Simulation summary

formula & space group & case & theory & electron band mass [m_e] \\
\hline
MgSn$_4$ZnO$_6$ & Cm & 2D sheet, 2 layers & r2SCAN+D3(BJ) & 0.87 \\
HfZr$_4$PtS$_{12}$ & C2/m & - & GLLB-SC & 0.80 \\